Simulation summary

r2SCAN predicts that lithium indium oxide (LiInO₂) in R3̄m, rhombohedral has a unit-cell parameter a of 3.179 angstrom, a c-axis length of 14.93 angstrom, a density of 5.863 g cm⁻³ and a mean nearest-neighbour distance of 2.205 angstrom.